DFT results

TiNi5 (Cmmm), (010) surface, 5.3 Å film by EAM (force field) => E$_{surf}$ 1.85 J/m²
K$_{2}$CuNbSe$_{4}$ (Fddd, No. 70), (100) slab, 4.3 Å film by GGA-PBEsol (remark: doubtful: a missing or small moment may come from starting with too little spin, or none) => E$_{surf}$ 0.97 J/m²
HfNiGe (P6$_{3}$mc, No. 186), (10-10) slab, 10.5 Å film by BEEF-vdW (remark: doubtful: it includes the strain energy of another functional's geometry) => E$_{surf}$ 2.12 J/m²
HfV$_{3}$C$_{4}$ (R-3m, No. 166), (11-20) slab, 4.5 Å film by r²SCAN+SOC (remark: doubtful: it includes the strain energy of another functional's geometry) => E$_{surf}$ 3.33 J/m²
Sr2NiCu (R3m), (11-20) surface, 8.3 Å film by HISS (remark: doubtful: it includes the strain energy of another functional's geometry) => E$_{surf}$ 0.64 J/m²
Ta10Ge7 (P-31m), (10-11) surface, 8.4 Å film by r²SCAN+rVV10+SOC (remark: doubtful: it includes the strain energy of another functional's geometry) => E$_{surf}$ 2.15 J/m²
Cu$_{8}$GaAl$_{2}$ (P-1, No. 2), (100) slab, 3.5 Å film by GGA-PBEsol => E$_{surf}$ 1.81 J/m²
CsHIF7 (P-1), (100) surface, 10.2 Å film by PET-MAD-S 1.6 (machine-learned potential) => E$_{surf}$ 0.19 J/m²
Li$_{2}$CdTl (F-43m, No. 216), (110) slab, 7.1 Å film by MACE-MPA-0 (machine-learned potential) => E$_{surf}$ 0.52 J/m²
PtAgBi$_{2}$ (P-3m1, No. 164), (10-10) slab, 11.5 Å film by WC (remark: doubtful: it includes the strain energy of another functional's geometry) => E$_{surf}$ 0.70 J/m²
Sc5GeSe5 (C2/m), (100) surface, 11.4 Å film by GGA-PBEsol => E$_{surf}$ 1.35 J/m²
DyWB$_{4}$ (Pbam, No. 55), (010) slab, 5.8 Å film by MACE-MPA-0 (machine-learned potential) => E$_{surf}$ 2.29 J/m²
Zr2Ge (I4/mmm), (100) surface, 5.8 Å film by PET-OMat-S (machine-learned potential) => E$_{surf}$ 1.63 J/m²
NbAuAl (P-6m2), (11-20) surface, 13.1 Å film by LDA (remark: doubtful: it includes the strain energy of another functional's geometry) => E$_{surf}$ 1.99 J/m²
Au$_{4}$In$_{2}$SnSb (I4/mmm, No. 139), (100) slab, 5.6 Å film by HSE (remark: doubtful: it includes the strain energy of another functional's geometry) => E$_{surf}$ 0.39 J/m²
BaBiS$_{2}$F (P4/nmm, No. 129), (100) slab, 10.5 Å film by vdW-DF3-opt1 (remark: doubtful: it includes the strain energy of another functional's geometry) => E$_{surf}$ 0.67 J/m²
CsO (Cmce, No. 64), (110) slab, 10.6 Å film by LDA (remark: doubtful: it includes the strain energy of another functional's geometry) => E$_{surf}$ 0.34 J/m²
Fe$_{8}$Pt (I4/mmm, No. 139), (100) slab, 12.8 Å film by MEAM (force field) => E$_{surf}$ 2.50 J/m²
(111)-oriented WCs2Br6 surface (Fm-3m), film 12.2 angstroms in thickness by optB88-vdW (remark: doubtful: it includes the strain energy of another functional's geometry) => E$_{surf}$ 0.20 J/m²
AuGeP$_{2}$ (I-42d, No. 122), (110) slab, 5.9 Å film by r²SCAN => E$_{surf}$ 0.78 J/m²
MnP-type PdSi, (110) slab, 5.8 Å film by GGA-PBEsol => E$_{surf}$ 1.61 J/m²
CsLiHgF$_{6}$ (P312, No. 149), (11-20) slab, 8.2 Å film by GGA-PBEsol (remark: doubtful: the cells may differ in a second way, such as a distortion that only some of them made, so their differences needn't come from the stated change) => E$_{surf}$ 0.13 J/m²
Zr$_{2}$PtNi$_{2}$ (P4/mbm, No. 127), (100) slab, 3.4 Å film by r²SCAN => E$_{surf}$ 2.17 J/m²
Zr2NiS4 (Cm), (010) surface, 5.5 Å film by SG4 (remark: doubtful: it includes the strain energy of another functional's geometry) => E$_{surf}$ 1.09 J/m²
MgPd$_{7}$Sb$_{2}$As$_{2}$ (C2/m, No. 12), (100) slab, 8.1 Å film by r²SCAN+SOC (remark: doubtful: it includes the strain energy of another functional's geometry) => E$_{surf}$ 0.93 J/m²
Nb$_{2}$IrPd (P4/mmm, No. 123), (110) slab, 4.0 Å film by r²SCAN+rVV10 => E$_{surf}$ 2.77 J/m²
Hf$_{4}$GeC$_{2}$P (P-6m2, No. 187), (11-20) slab, 8.3 Å film by r²SCAN => E$_{surf}$ 2.31 J/m²
Zr$_{8}$NO$_{2}$ (P-3m1, No. 164), (10-10) slab, 5.8 Å film by GGA-PBEsol => E$_{surf}$ 1.59 J/m²
MgZn$_{2}$N$_{2}$ (P-3m1, No. 164), (11-20) slab, 9.9 Å film by TM (remark: doubtful: it includes the strain energy of another functional's geometry) => E$_{surf}$ 1.87 J/m²
TiSiC2 (R3m), (11-20) surface, 4.8 Å film by PET-MAD-S 1.6+D3(BJ) (machine-learned potential) => E$_{surf}$ 2.58 J/m²
CsSrCl$_{3}$ (P4/mbm, No. 127), (100) slab, 3.9 Å film by PBEsol+D4+SOC => E$_{surf}$ 0.31 J/m²
Sr$_{2}$BiI (R-3m, No. 166), (11-20) slab, 7.3 Å film by PET-MAD-S 1.6 (machine-learned potential) => E$_{surf}$ 0.61 J/m²